First-principles data

Calculations on Si₃GeCSn (Cm) with r2SCAN (remark: doubtful: the cell and its end members may not have kept one structure) yield a Si₃Ge₂Sn–Si₃C₂Sn mixing energy (Cm endmembers as reference) of 56.99 meV per atom.
With r2SCAN, we obtain for Si₆GeC₃Sn₂ (Cm) (remark: doubtful: the cell and its end members may not have kept one structure) a Si₃Ge₂Sn–Si₃C₂Sn mixing energy (Cm endmembers as reference) of -85.04 meV per atom.